DFT results

r²SCAN+D3(BJ)-ATM run on Mo2SSe2Te, ultrathin sheet (remark: doubtful) finished: CBM depth below vacuum = 4.1 eV
PBEsol run on (10-10) Sn3CdSe4 surface (R-3m, No. 166), slab thickness = 4.8 Å finished: CBM depth below vacuum = 4.1 eV